Calculated properties

Calculations on the gas-phase dissociative electron attachment e⁻ + SiMe(OMe)2 → Si(OMe)2 + CH3⁻ with PBE0-D3(BJ)//ωB97X-D3(BJ) (remark: not checked against measurements) yield a thermodynamic threshold energy at 0 K of 1.90 eV.
Calculations on the gas-phase dissociative ionization e⁻ + SiHFBr2 → SiFBr2 + H⁺ + 2 e⁻ with ωB97M-V//ωB97X-D3(BJ) (remark: not checked against measurements) yield a thermodynamic threshold energy at 0 K of 17.36 eV.